Calculated properties

DFT-LDA run on TlGaSeTe (Cm) finished: formation energy per atom = -0.25 eV atom⁻¹
DFT (PBEsol) run on MoSi2C3 (P3m1) finished: formation energy per atom = 0.12 eV atom⁻¹
DFT (PBEsol) run on Bi4Si3O12 (I-43d) finished: formation energy per atom = -2.04 eV atom⁻¹
MACE-MPA-0 (machine-learned potential) run on ordered AlSb0.25As0.75 (P-43m) finished: formation energy per atom = -0.38 eV atom⁻¹
DFT (PBEsol) run on LiLaNb2O7 (I-4m2) finished: formation energy per atom = -2.90 eV atom⁻¹
PET-OMAD-S (machine-learned potential) run on SnGe5N8 (Pm) finished: formation energy per atom = -0.10 eV atom⁻¹
DFT (r2SCAN) run on Zr3NbC4 (Pm-3m) finished: formation energy per atom = -0.98 eV atom⁻¹
vdW-DF run on InAlN2 (P3m1) (remark: doubtful: it includes the strain energy of another functional's geometry) finished: formation energy per atom = -0.70 eV atom⁻¹